DFT results

Compound; Case; Method; Remark; no. of mobile electrons per dopant atom
Se-doped AlAs (F-43m, 3.4×10²⁰ cm⁻³, 1.56% of As sites substituted); neutral dopants arranged periodically, fixed undoped r2SCAN cell, without spin-orbit interaction; TASK on r²SCAN geometries; not checked against measurements; 1
MgZnO2 (Pmc21) with H on 3.12% of the O sites (1.3×10²¹ cm⁻³); ordered alloy, periodic array of neutral dopants, site beside 2 Mg and 2 Zn, at the undoped r2SCAN lattice, site symmetry m, no spin-orbit coupling; LAK on r²SCAN geometries; "not checked against measurements; another form is close in energy, and other methods may prefer it"; 1
InAlP₂ (P-4m2) with 3.12% of the P sites occupied by S (6.8×10²⁰ cm⁻³); ordered alloy supercell, periodic charge-neutral doping, pristine r2SCAN lattice constants, SOC not included; LAK on r²SCAN geometries; not checked against measurements; 1
InGaZnO₄ (space group R3m) with 4% Si substitution on the Zn sublattice (4.9×10²⁰ cm⁻³); periodically doped crystal, Ga and Zn segregated by layer, neutral dopants in a Cs configuration, cell held at the pristine r2SCAN size and shape, no spin-orbit interaction; TASK on r²SCAN geometries; not checked against measurements; 2
2H-WSe2 (P63/mmc) with Cl on 1% of the Se sites (3.2×10²⁰ cm⁻³); bulk layered crystal, periodic array of neutral dopants, at the undoped r2SCAN+rVV10 lattice, no spin-orbit coupling; TASK on r²SCAN+rVV10 geometries; not checked against measurements; 1
α-Ga₂O₃ (R-3c) containing 2.6×10²¹ cm⁻³ substitutional Zr on Ga sites (6.25% site fraction); neutral dopants arranged periodically, fixed undoped r2SCAN cell, without spin-orbit interaction; TASK on r²SCAN geometries; "not checked against measurements; one dopant per cell can't show mixed charge states; dopant states pin the Fermi level, so the carrier count is an estimate"; 0.82
c-BN:O (F-43m) with O_N on 1.56% of N sites, 1.3×10²¹ cm⁻³; neutral dopants arranged periodically, fixed undoped r2SCAN cell, without spin-orbit interaction; TASK on r²SCAN geometries; not checked against measurements; 1